Simulation summary

cesium tetratitanate (C2/m, No. 12) | Boltzmann transport at a constant relaxation time (r2SCAN's bands fitted to HSE06's, with spin-orbit coupling) | maximum n-type power factor at 600 K (τ = 10 fs): 7.3 μW/(cm K²) | (S²σ)_max for electron doping along the highest-PF axis (CRTA, τ = 10 fs, T = 600 K): 21.4 μW/(cm K²) | p-type PF_max (600 K, τ = 10 fs): 5.5 μW/(cm K²) | best-axis power factor S²σ at optimal hole doping at 600 K for a relaxation time of 10 fs: 11.8 μW/(cm K²) | electron conductivity effective mass at n = 10²¹ cm⁻³ and 600 K: 5.07 m_e | Seebeck coefficient at 600 K and an electron concentration of 10²¹ cm⁻³ in the constant relaxation time approximation: -74.2 μV K⁻¹